Simulation summary

| Formula | Space group | System | Functional | Remark | Result |
|---|---|---|---|---|---|
| Al1 F1 Li1 P1 | No. 186 | - | PET-MAD-S 1.6 (machine-learned potential) | - | volume 13.4 Å³ per atom |
| Fe1 Hf1 Ti2 | No. 123 | - | DFT (PBE) | doubtful: it includes the strain energy of another functional's geometry | E_f -0.08 eV/atom |
| Bi1 Sn1 | No. 119 | under biaxial strain of +3.6% in the (100) plane, other dimensions fixed | DFT (PBEsol) | - | minimum optical phonon frequency ω_min at the Γ point (imaginary modes negative) 37.56 1/cm |
| Hf1 O6 Pb2 Ti1 | No. 99 | - | PBEsol+U | - | average electron effective mass 0.32 m_0 |